Formula	System	Method	Transition-state interatomic distance of the Si–Ge bond made in the reaction [Å]	Transition-state interatomic distance of the H–Si bond made in the reaction [Å]	TS bond length of the Si–H bond that is cleaved [Å]	Minimum possible magnitude of the imaginary frequency at the saddle point [1/cm]
clean Si(001) 2×1	reaction SiHCl3(g) → SiCl3* + H* (dissociative adsorption; SiCl3 goes to the Ge atom and H to the Si atom) at the two atoms of one dimer (bare Si and bare Ge), 2.36 nm² supercell	r2SCAN+rVV10	2.91	1.67	1.63	96